1. FHoO [R3̄m, #166]: the free ion's multiplets effective magnetic moment of the free f ion at 300 K 10.5 μ_B